Calculated properties

Crystal & Space group & Method & net magnetic moment μ [μB per atom] \\
\hline
cubic Li-V-Ir compound LiVIr2 & Fm-3m & r²SCAN+rVV10 & 0.0 \\